First-principles data

BiNi$_{2}$Te$_{2}$ (P6$_{3}$/mmc, no. 194)
functional: r2SCAN+rVV10
Fermi-level density of states: 0.54 per eV per atom